Computed values

With HSE06 hybrid DFT, we obtain for TiCr3C2N2 (C2/m, #12) (with the lattice vectors of HfCr3C2N2) an average DOS within approximately ±0.2 eV of the Fermi level of 0.157 states/eV per atom.
With DFT-LDA, we obtain for MnFeCoPt (I-4m2, #119) (remark: not the ground state) a total magnetic moment per atom of 0.61 μ_B/atom.
Calculations on In2GaAs3 (C2/m, #12) (at 1 gigapascals) with r2SCAN-L yield an average DOS within approximately ±0.4 eV of the Fermi level of 0.306 states/eV per atom.
With PBEsol+D3(BJ), we obtain for C26H26Br2N2Te3 (P-1, #2) (remark: doubtful) a CBM effective mass of 1.57 m₀.
With DFT-LDA, we obtain for NbW3S7Se (P3m1, #156) (biaxial ε_∥ = +1.5%, (0001) plane) an average DOS within approximately ±0.4 eV of the Fermi level of 0.210 states/eV per atom.
Calculations on VMn4Mo5 (P4/mmm, #123) with PET-OMat-S (machine-learned potential) yield a volume per atom of 13.6 Å3/atom.
With r2SCAN+rVV10, we obtain for SnSi7C3Ge5 (R3m, #160) a volume per atom of 17.6 Å3/atom.
With vdW-DF2, we obtain for CTe2 (P42/mnm, #136) (at 3 gigapascals) a volume per atom of 32.3 Å3/atom.